According to HSE06 ΔSCF on r2SCAN+rVV10 geometries, a surface Hf atom (bonded to 6 O, and to N of the adsorbate; 3.2 Å below the adsorbate-free surface's top heavy atom) beside intact adsorbed HNEtMe on amorphous HfO2 surface at a coverage of 6.7 OH per nm² (θ = 0.84 nm⁻²) (remark: its lab check passed, but had no case like this; one small patch, and a learned potential made the glass; less sure for a transition metal in a compound) has a Hf 4f7/2 chemical shift referenced to the substrate's own Hf 4f7/2 line of 0.23 eV.
According to HSE06 ΔSCF on r2SCAN+rVV10 geometries, a Hf atom (in Cl2HHfO; bonded to O and 2 Cl, and to 3 O of the surface) of the adsorbed product of the step O-HfCl3* + H2O → O-HfCl2(OH)* + HCl (earlier: HfCl4 binds at O-H and loses Cl as HCl) on ZrO2(001) (monoclinic, hydroxylated, bridging OH at 7.5 nm⁻²) (θ = 0.93 nm⁻²) (remark: not checked against measurements; the product may have lower forms; less sure for a transition metal in a compound) has a shift in Hf 4f7/2 core ionisation energy relative to hafnium attached to 4 Cl in HfCl4 gas of -2.48 eV.
At the HSE06 ΔSCF on r2SCAN+rVV10 geometries level, a Hf atom (bonded to 4 N, and to 2 N of the surface) of intact adsorbed Hf(NMe2)4 on β-Si3N4(10-10) with 4.5 NH2 and 4.5 NH per nm² (coverage 0.76 per nm²) (remark: not checked against measurements; less sure for a transition metal in a compound) shows a ΔE_b(Hf 4f7/2) with respect to Hf with 4 N nearest neighbors in gaseous Hf[N(CH3)2]4 of -1.55 eV.